First-principles data

NbFe2Ru in F-43m, No. 216 by r2SCAN meta-GGA => μ_Nb -0.37 μB, μ_Ru 0.61 μB
KCeTe4 in P4/nbm by r²SCAN+rVV10 => μ_Ce 0.98 μB
CeCuOSe in P4/nmm, No. 129 by r2SCAN meta-GGA => μ_Ce 0.92 μB
ordered PaTe0.5S0.5 in R-3m, No. 166 by r2SCAN meta-GGA => μ_Pa 0.36 μB
Rb3PaNp2Se6 in C2/m, No. 12 by r²SCAN+rVV10 => μ_Pa 1.28 μB, μ_Np 3.82 μB
K2CoBr5 in I4mm, No. 107 by r²SCAN+U+rVV10 => μ_Co 2.32 μB
YbPuO4 in R-3m, No. 166 by r2SCAN meta-GGA => μ_Yb -0.91 μB, μ_Pu 2.86 μB
Li2SrUF8 in I-4, No. 82 by r²SCAN+U => μ_U 1.70 μB
Na3Mn2Br8 in C2/m by r²SCAN+U+rVV10 => μ_Mn 4.31 μB
FeRh2Cu2 in R-3m, No. 166 by r2SCAN meta-GGA => μ_Fe 3.27 μB, μ_Rh 0.85 μB, μ_Cu 0.07 μB
Cr3SBr7 in P3m1, No. 156 by r²SCAN+U+rVV10 => μ_Cr 2.86 μB, μ_S -0.19 μB
HfVTe4 in P2/m, No. 10 by r²SCAN+rVV10 => μ_V 1.74 μB
Na2TlVCl6 in P1, No. 1 by r²SCAN+U+rVV10 => μ_V 1.76 μB
Co2V3W(PO4)6 in P1 by r²SCAN+U => μ_W -0.45 μB
K4La3PuTe8 in R-3m by r²SCAN+rVV10 => μ_Pu 4.98 μB
C40 VSi2 in P6222 by r2SCAN meta-GGA => μ_V 0.18 μB